First-principles data

At the HSE06 on r²SCAN geometries level, an O atom (bonded to 1 In, 1 Ga and 2 Zn; 3.42 Å from the defect) at an O vacancy (charge 0; the missing O was bonded to 1 Ga and 2 Zn; nearest metals Zn at 1.6 Å, Ga at 1.7 Å, Zn at 1.8 Å, Zn at 2.7 Å and Zn at 3.3 Å) in amorphous form of InGaZnO4 (remark: such values missed their lab check; a learned potential made the glass) shows a ¹⁷O quadrupolar coupling constant C_Q of 2.98 MHz.